Simulation summary

- Al4IrNi2Rh (space group R-3m, #166), (11-20) slab, 4.2 Å film: PBEsol DOS within ~0.2 eV of E_F 0.598 states/eV per atom
- Fe4RuTi5 (space group P4/mmm, #123): HSE06 DOS within ~0.2 eV of E_F 0.140 states/eV per atom